Calculated properties

- Mo3WZr2 in R-3m, no. 166, Ti substituting for W (Ti(W)), on 1 of 4 sublattice sites: HISS mean density of states in a window of roughly ±0.4 eV centred on EF 0.440 states/eV per atom
- NbRh in P4/mmm, no. 123: optB88-vdW mean density of states in a window of roughly ±0.4 eV centred on EF 0.881 states/eV per atom
- Pt4SSe7 in P3m1, no. 156, Rh substituting for Pt (Rh(Pt)) (site 4 of 4), on 1 of 12 sublattice sites: rVV10 mean density of states in a window of roughly ±0.4 eV centred on EF 0.240 states/eV per atom
- AsGa6N5 in Cm, no. 8, neutral vacant Ga site (Va(Ga)) (site 5 of 6), 24-atom supercell: HSE06 (remark: doubtful: a label or description may not fit the structure that was computed) mean density of states in a window of roughly ±0.4 eV centred on EF 0.104 states/eV per atom
- MoNbS8W2 in Pmm2, no. 25, Bi substituting for W (Bi(W)) (site 2 of 2), on 1 of 4 sublattice sites: rev-vdW-DF2 mean density of states in a window of roughly ±0.4 eV centred on EF 0.422 states/eV per atom
- Ag2GeSiTe4 in Fmm2, no. 42, Sn substituting for Si (Sn(Si)), x_Sn = 25%: optPBE-vdW mean density of states in a window of roughly ±0.4 eV centred on EF 0.285 states/eV per atom
- La2GaAl5 in Amm2, Pb substituting for Ga, 1 in 4: HSE06 mean density of states in a window of roughly ±0.4 eV centred on EF 0.258 states/eV per atom
- MoRh2 in Pnma, Pt substituting for Rh (site 1 of 2), 1 in 16: BEEF-vdW mean density of states in a window of roughly ±0.4 eV centred on EF 0.737 states/eV per atom
- C4P2Sn2Ti7W in Cm, no. 8, small pair separation: HSE06 mean density of states in a window of roughly ±0.4 eV centred on EF 0.300 states/eV per atom
- FeSi-type AlPd, Nb substituting for Al (Nb(Al)), on 1 of 16 sublattice sites: HSE06 mean density of states in a window of roughly ±0.4 eV centred on EF 0.158 states/eV per atom
- RhIn5 in Pmma, Ag substituting for In (site 1 of 4), 1 in 20: r²SCAN+SOC mean density of states in a window of roughly ±0.4 eV centred on EF 0.364 states/eV per atom
- Al5SnSr5 in P-6m2, no. 187: LDA (remark: doubtful) mean density of states in a window of roughly ±0.4 eV centred on EF 0.430 states/eV per atom
- B4Hf5Nb in P4/m, no. 83: LDA mean density of states in a window of roughly ±0.4 eV centred on EF 0.758 states/eV per atom
- Cr5MgSe8 in I-4m2, no. 119: WC mean density of states in a window of roughly ±0.4 eV centred on EF 0.304 states/eV per atom, near-EF spin polarization 98.24 %, largest local spin magnetic moment μ_spin 3.265 Bohr magnetons
- Pt5Ag6 in C2/m: MS1 mean density of states in a window of roughly ±0.4 eV centred on EF 0.530 states/eV per atom
- Ca10Hg5In in Cm, no. 8, intermediate defect pair: r²SCAN+SOC mean density of states in a window of roughly ±0.4 eV centred on EF 0.805 states/eV per atom